When TiCoSi [P-62m] is calculated with AM05 (remark: doubtful: the average over energy may be far from the value at the Fermi level itself, and can even change the other way), the density of states within about 0.4 eV of the Fermi level is 0.722 states/eV per atom.
We ran BEEF-vdW on the (010) face of Mg5Rh6Te [#65] (d_slab = 13.1 Å) and found that its calculated band gap is 0.0 eV.
We ran DFT-LDA on BiAsSe3 [R3m] and found that its mean electron mass is 0.20 m_e.
We ran hybrid DFT (HSE06) on BaCoO5Ru [#15] (remark: doubtful) and found that its calculated widest gap near the Fermi level is 1.544 eV, its calculated gap between filled and empty levels is 1.544 eV and its largest spin moment on one atom is 2.947 μB.
We ran r2SCAN+D3(BJ) on a sheet of ZrTeS4 [P2/m] (3 layers) and found that its ionization energy is 6.1 eV.
When the (110) face of AuCuGaSc [#216] (d_slab = 11.2 Å) is calculated with EV93, the work function is 3.5 eV.
We ran DFT (PBEsol) on the (0001) surface of NiGeO3 [R-3] (13.6 Å film) and found that its net moment is 0.4 μB/atom.
We ran r2SCAN+D3(BJ)-ATM on an ultrathin sheet of Pt4S3Se5 [#8] (1 layer thick) and found that its energy of formation is -0.4 eV/atom.
We ran DFT (PBEsol) on the (010) face of Ni2P3Ti4 [#38] (d_slab = 5.4 Å) and found that its work function is 3.8 eV.
We ran DFT (r2SCAN) on an Al atom occupying a Zn lattice site (AlZn) (site 2 of 5) in MgTe6Zn5 [#156] (sublattice concentration 1/15) and found that its lattice constant a is 4.381 Å, its lattice constant c is 21.46 Å, its mean distance from the doped site to its 4 nearest neighbours is 2.705 Å and its change in volume per atom is 1.122 %.
We ran DFT (r2SCAN) on a neutral Al vacancy (site 1 of 3) in Ba2Ag3Al4Sn [P-4m2] (30-atom cell, from the pure elements) and found that its defect formation energy is 0.9 eV.
When CaBiS2Cl [C2/m] is calculated with DFT (PBEsol), the calculated smallest direct gap is 2.243 eV.
We ran PBEsol+DMFT on a Cd atom occupying a Fe lattice site (CdFe) (next to 8 Fe) in gupeiite (triiron silicide) (sublattice concentration 1/24) and found that its largest lasting moment of a d shell in the paramagnet is 2.378 μB and its largest instantaneous moment of a d shell is 2.628 μB.
When the (010) face of Cl3I2In5 [#12] (d_slab = 4.8 Å) is calculated with EV93, the electron affinity is 2.0 eV.
When MnWO4 [P-1] is calculated with PBEsol+DMFT, the largest lasting moment of a d shell in the paramagnet is 4.701 μB and the largest instantaneous moment of a d shell is 4.734 μB.
When the (11-20) face of NSc2 [#186] (d_slab = 6.4 Å) is calculated with PET-OMAD-S (machine-learned potential) (remark: doubtful: the cells may differ in a second way, such as a distortion that only some of them made, so their differences needn't come from the stated change), the surface energy is 1.6 J/m2.
We ran DFT-LDA on the (010) face of IrPSb [#14] (d_slab = 6.2 Å) (remark: doubtful: it includes the strain energy of another functional's geometry) and found that its surface energy is 1.6 J/m2.
We ran hybrid DFT (HSE06) on Ag2Bi2Sr [#129] and found that its calculated band gap is 0.0 eV.
We ran rSCAN on the (110) face of chalcopyrite copper gallium diselenide (d_slab = 7.9 Å) and found that its electron affinity is 4.0 eV. In the lab, CuGaSe2 (I-42d) shows an electron affinity of 4 eV.
When the (100) face of AsCu2NiS4 [#121] (d_slab = 13.0 Å) is calculated with vdW-DF-C09, the density of states within about 0.2 eV of the Fermi level is 0.510 states/eV per atom.
We ran MACE-MPA-0 (machine-learned potential) on a Mn atom occupying a Ti lattice site (MnTi) (6-fold site) in Nb3Si4Ti3 [#38] (sublattice concentration 1/9) and found that its substitution energy is 1.5 eV.
We ran HISS on Al2PdPt8 [#12] and found that its calculated band gap is 0.0 eV.
When Au4La [#139] is calculated with MS-B86bl, the energy of formation is -0.6 eV/atom.
When ScIn3Al4N8 [P3m1] is calculated with BEEF-vdW, the energy of formation is -0.7 eV/atom.
We ran vdW-DF on a neutral Ba vacancy in BaFeCoP2 [I-4m2] (25-atom cell) and found that its density of states within about 0.4 eV of the Fermi level is 0.437 states/eV per atom.
When Ir2Si [Pnma] is calculated with hybrid DFT (HSE06), the density of states within about 0.4 eV of the Fermi level is 0.322 states/eV per atom.
We ran hybrid DFT (HSE06) on Sb substituting for Se (site 1 of 2) in Ag2Ga2Se3Te [C2] (1 in 12) (remark: doubtful) and found that its net spin moment of the cell is 1 μB and its largest spin moment on one atom is 0.256 μB.
When Ag6InSr2 [#164] is calculated with DFT (r2SCAN), the bulk modulus is 57 GPa.
When a S atom occupying a N lattice site (SN) (site 1 of 5) in Al5AsInN5 [#156] (sublattice concentration 1/15) is calculated with PBEsol+D3(BJ) (remark: doubtful: it includes the strain energy of another functional's geometry), the substitution energy is 2.0 eV.
We ran DFT (r2SCAN) on a neutral Hf vacancy (VHf) in Au3HfNaTe4 [#215] (36-atom host supercell) (remark: doubtful: the moment doesn't fit the electron count, so bands are partly filled on this k-mesh) and found that its net spin moment of the cell is 2.444 μB and its largest spin moment on one atom is 0.233 μB.
When a Ga atom occupying a Nb lattice site (GaNb) in rhombohedral perovskite potassium niobate (sublattice concentration 1/9) is calculated with hybrid DFT (HSE06) (remark: doubtful: it includes the strain energy of another functional's geometry), the substitution energy is 9.2 eV.
When the (010) face of Ba6PtS5 [#12] (d_slab = 6.7 Å) is calculated with HSE12s+SOC, the electron affinity is 2.5 eV.